{"compound": "Sc4PdZnGa2", "space_group": "R-3m", "method": "DFT (LDA)", "density of states within about 0.2 eV of the Fermi energy [states/eV per atom]": 0.611}
{"compound": "orthorhombic Rh2Ti (010)", "space_group": "No. 65", "system": "11.8 Å thin film", "method": "DFT-r2SCAN", "density of states within about 0.2 eV of the Fermi energy [states/eV per atom]": 0.818}
{"compound": "tetragonal Sn2InSb", "space_group": "No. 122", "method": "DFT-r2SCAN", "density of states within about 0.2 eV of the Fermi energy [states/eV per atom]": 0.030}
{"compound": "PdAg2", "space_group": "I4/mmm", "method": "DFT-PBEsol", "density of states within about 0.2 eV of the Fermi energy [states/eV per atom]": 0.361, "mean Fermi speed [10⁵ m/s]": 8.806}
{"compound": "tetragonal ZnCuLa4 (110)", "space_group": "No. 123", "system": "7.9 Å thin film", "method": "DFT-PBEsol", "density of states within about 0.2 eV of the Fermi energy [states/eV per atom]": 1.179}
{"compound": "tetragonal Al5Ni2Zr (100)", "space_group": "No. 139", "system": "8.0 Å thin film", "method": "DFT-r2SCAN", "density of states within about 0.2 eV of the Fermi energy [states/eV per atom]": 0.464}
{"compound": "Co3Ru2", "system": "(100) film, approximately 11 Å thick, {211} in cubic notation", "method": "DFT-PBEsol", "remark": "doubtful", "density of states within about 0.2 eV of the Fermi energy [states/eV per atom]": 1.441, "electron spin polarization in an energy window around EF [%]": -7.90, "maximum local spin moment [μB]": 1.446}
{"compound": "cubic Al2Y6N", "space_group": "No. 225", "method": "DFT-PBEsol", "density of states within about 0.2 eV of the Fermi energy [states/eV per atom]": 0.685, "arithmetic mean of the Voigt and Reuss shear moduli [GPa]": 45.76, "Young's modulus E in the Hill approximation [GPa]": 111.7, "C11 [GPa]": 118.6, "C12 [GPa]": 40.43, "C44 [GPa]": 50.85}